DFT results

Q: What does r2SCAN give for Th segregant at the Ti-terminated Ir(111)/TiN(111) coincidence interface (one solute atom per 1.02 nm², matched at 16:13 surface cells, rotated by 13.9°, TiN strained by 0.8% and 0.8%) (remark: not checked against measurements; an idealized interface, with no sites tried inside the TiN; the conductor would break within itself first)?
A: The free-surface segregation energy, solute on the TiN fracture surface, referenced to a substitutional site in bulk iridium (negative if bound) is -0.58 eV.

Task: estimate the r2SCAN result for S-doped Σ7 (321)[-111] symmetric tilt grain boundary in fcc Ir (one solute atom per 0.83 nm²) (remark: not checked against measurements).
Answer: surface segregation energy from a substitutional site in bulk Ir, solute left at its as-cleaved site (negative if bound) -4.01 eV

Task: estimate the r2SCAN result for chlorine at the coincidence-lattice interface of iridium (111) with the tantalum-terminated (0001) face of WC-type TaN (one solute atom per 1.02 nm², matched at 16:13 surface cells, rotated by 13.9°, TaN strained by 2.7% and 2.7%) (remark: not checked against measurements; an idealized interface, with no sites tried inside the TaN; the host has moments that may be an artifact; the conductor would break within itself first).
Answer: free-surface segregation energy, solute on the TaN fracture surface, referenced to a substitutional site in bulk iridium (negative if bound) -8.43 eV

Task: estimate the r2SCAN result for the Ir(111)/Si-terminated 3C-SiC(111) coincidence interface containing Cl (one solute atom per 0.77 nm², matched at 4:3 surface cells, rotated by 30°, SiC strained by 1.9% and 1.9%) (remark: not checked against measurements; an idealized interface, with no sites tried inside the SiC; the conductor would break within itself first).
Answer: ΔE_seg (free surface) for a solute moving from a bulk Ir substitutional site onto the Ir fracture surface, negative if bound -6.30 eV